Compound & Symmetry & Case & Theory & Remark & Computed band gap [eV] & experiment \\
\hline
orthorhombic Zn$_{2}$CaO$_{3}$ & Immm, no. 71 & - & HSE06 hybrid DFT & - & 2.95 & - \\
monoclinic Mg$_{3}$Tl$_{2}$Cl$_{8}$ & C2/m, no. 12 & - & HSE06 hybrid DFT & - & 5.12 & - \\
hexagonal PtSmAs & P6$_{3}$/mmc, no. 194 & - & r2SCAN meta-GGA & 4f levels left out & 0.00 & - \\
monoclinic La$_{2}$O$_{4}$ & C2/m, no. 12 & - & HSE06 hybrid DFT & - & 5.31 & - \\
tetragonal Zn$_{4}$Cd$_{11}$CaSe$_{16}$ & I$\bar{4}$2m, no. 121 & - & HSE06 hybrid DFT & - & 1.83 & - \\
monoclinic Pb$_{2}$Be$_{2}$SbP$_{3}$ & C2, no. 5 & - & HSE06 hybrid DFT & - & 0.00 & - \\
Ir4Ge5 & P-4c2 & - & HSE06 hybrid DFT & - & 0.43 & - \\
CdSe & P63mc & - & HSE06 hybrid DFT & - & 1.54 & CdSe (hexagonal, P63mc): band gap = 1.75 eV (293 K) \\
tetragonal Al$_{3}$Mn$_{4}$ & I4/mmm, no. 139 & nonmagnetic calculation & r2SCAN meta-GGA & - & 0.00 & - \\
orthorhombic ZnSr$_{2}$O$_{3}$ & Cmc2$_{1}$, no. 36 & - & HSE06 hybrid DFT & - & 3.73 & - \\
rhombohedral TbNaO$_{2}$ & R$\bar{3}$m, no. 166 & - & HSE06 hybrid DFT & 4f levels left out & 5.82 & - \\
orthorhombic AlAc$_{3}$S$_{6}$ & Cmc2$_{1}$, no. 36 & - & HSE06 hybrid DFT & - & 3.35 & - \\
HgCdTeSe & R3m & start: HSE06 & GW (G0W0@HSE06) & - & 0.59 & - \\
tetragonal tungsten bronze Ta$_{5}$Ba$_{3}$O$_{15}$ & - & - & HSE06 hybrid DFT & - & 0.00 & - \\
monoclinic GaRb$_{3}$Se$_{3}$ & C2/m, no. 12 & - & HSE06 hybrid DFT & - & 3.07 & - \\
orthorhombic Al$_{2}$ZnGeN$_{4}$ & Pmn2$_{1}$, no. 31 & - & an optimally tuned hybrid with spin-orbit coupling & - & 4.98 & - \\
Al2BiSb & I-42d & - & DD-r2SCANH with spin-orbit coupling & - & 1.02 & - \\
orthorhombic BeCdSe$_{2}$ & Pna2$_{1}$, no. 33 & - & DD-r2SCANH with spin-orbit coupling & - & 3.21 & - \\
tetragonal Sn$_{16}$Zn$_{15}$NiSb$_{32}$ & P$\bar{4}$, no. 81 & nonmagnetic calculation & HSEsol & - & 0.00 & - \\
tetragonal MgK$_{2}$GeTe$_{4}$ & I$\bar{4}$2m, no. 121 & - & HSE06 hybrid DFT & - & 1.34 & - \\
orthorhombic Nb$_{3}$SiTe$_{6}$ & Pnma, no. 62 & - & r2SCAN+rVV10 & - & 0.00 & - \\
orthorhombic BaB$_{2}$Se$_{6}$ & Cmce, no. 64 & - & HSE06 hybrid DFT & - & 2.62 & - \\
monoclinic Zn$_{15}$HgO$_{16}$ & Cm, no. 8 & - & r2SCANh & - & 1.74 & - \\
tetragonal Ta$_{5}$B$_{2}$P & I4/mcm, no. 140 & - & r2SCAN meta-GGA & - & 0.00 & - \\